First-principles data

According to r²SCAN+rVV10, LiCrSi2O6 (C2/c) (spins ferromagnetic) has a net magnetic moment μ of 0.3 μB/atom.